First-principles data

Within revM11, Rb2Ga2As2O [C2/m] is found to have a strong optical absorption onset E_onset at 10 μm⁻¹ of 6.419 eV, an optical reflectivity at a wavelength of 589 nm of 11.61 %, a n at 589 nm of 2.034, an extinction coefficient at 589 nm of 0.000, a n at 193 nm of 2.763 and an extinction coefficient at 193 nm of 0.147. AgAlGeS₄ [I-4] was studied in PBE0, where its strong optical absorption onset E_onset at 10 μm⁻¹ equals 4.687 eV, its optical reflectivity at a wavelength of 589 nm equals 14.76 %, its n at 589 nm equals 2.248, its extinction coefficient at 589 nm equals 0.000, its n at 193 nm equals 2.933 and its extinction coefficient at 193 nm equals 1.001.